Calculated properties

Calculations on trigonal PbIn2TlHf8B6N2 (No. 156) with r²SCAN yield a density of 12.09 g/cm³, an energy above competing phases of 42 meV/atom, a cohesive energy of 6.28 eV/atom and a states at Fermi level of 0.23 per eV per atom. With r²SCAN+D4, we obtain for monoclinic BiAsSe3 (No. 12) a volume of 27 Å³/atom. With r²SCAN, we obtain for Ta2Co3Al (R-3m) a density of 11.82 g/cm³, an energy above competing phases of 166 meV/atom, a cohesive energy of 5.85 eV/atom and a states at Fermi level of 0.80 per eV per atom. Calculations on CeRu2P2 (I4/mmm) with r²SCAN (remark: the magnetic order is undecided) yield a magnetic moment of 0.1 μB/atom. Calculations on monoclinic SnFe2Se5 (No. 14) with r²SCAN+rVV10 yield a magnetic moment of 0.0 μB/atom. With r²SCANh, we obtain for triclinic Ni2MgBaLi3K3Cs2As4S4 (No. 2) a calculated band gap of 1.3 eV. With r²SCAN, we obtain for Mn2ZnC (P63/mmc) (elements: metals) an energy of the cheapest swap of two unlike atoms of 1.98 eV. With HSE06, we obtain for tetragonal CuSbAs2 (No. 115) a calculated band gap of 0.0 eV.